First-principles data

Crystal  Symmetry  System  Method  Remark  Result
dried amorphous SiO<sub>2</sub> surface with strained, exposed Si and a free OH density of 1.4 nm⁻²  -  surface Si atom (bonded to 4 O, and to O of the adsorbate; 0.8 Å below the adsorbate-free surface's top heavy atom) beside intact adsorbed Hf(MeCp)2Me(OMe), adsorbate coverage of 0.69 per nm²  r²SCAN on r²SCAN+rVV10 geometries  one small patch, and a learned potential made the glass; the surface is metastable, as it has a lower form  initial-state Bader charge of Si (no core hole) 3.22 e; q<sub>Bader</sub>(Si) with the core hole (hole charge included) 3.35 e
bare (100)-oriented silicon surface with asymmetric dimers in a primitive (2×2) pattern  -  surface Si atom (bonded to 3 Si, and to C of the adsorbate; 0.3 Å below the adsorbate-free surface's top heavy atom) beside intact adsorbed RuCp2, adsorbate coverage of 0.85 per nm²  r²SCAN on r²SCAN+rVV10 geometries  partly dissociated, with a bond stretched by over 18%  initial-state Bader charge of Si (no core hole) 0.79 e; q<sub>Bader</sub>(Si) with the core hole (hole charge included) -0.74 e
β-trisilicon tetranitride  No. 176  P<sub>Si</sub>-O<sub>N</sub>, charge state -2, at the N site with 3 Si neighbors at 1.73 Å  DFT-r2SCAN  -  net Bader charge of one silicon atom located 3.2 Å from the centre of the defect 3.08 e; N Bader charge (mean of 2 atoms, 3.2 Å from defect centre) -2.31 e; net Bader charge of one nitrogen atom located 3.3 Å from the centre of the defect -2.31 e; net Bader charge of one silicon atom located 3.3 Å from the centre of the defect 3.07 e; net Bader charge of one nitrogen atom located 3.5 Å from the centre of the defect -2.31 e; net Bader charge of one nitrogen atom located 4.1 Å from the centre of the defect -2.32 e